DFT results

GaTlLi2Se4 (I-4, No. 82) | PET-OMAD-S+D3(BJ) (machine-learned potential) | compression modulus 38 GPa
VRbTe3 (C2221, No. 20) | DFT (PBEsol) | compression modulus 22 GPa